compound & method & calculated minimum vertical band gap [eV] \\
\hline
post-perovskite CaSnO3 & GLLB-SC & 5.142 \\